- R-type MoSi₂N₄ bilayer with AbBcBbA BcCaCcB stacking, under +4% biaxial strain, stacking listed bottom to top, anions in uppercase: optB86b-vdW (remark: not checked against measurements) vertical distance between the nearest atomic planes of adjacent layers 2.959 Å, ΔV (top vacuum − bottom vacuum) 215.7 mV, interlayer shear frequency ω_S in the rigid-layer model 20.4 cm⁻¹, layer-breathing mode (LBM) frequency for rigid layers 33.5 cm⁻¹, average electrostatic potential at the top-layer atoms relative to the bottom-layer atoms 211.1 mV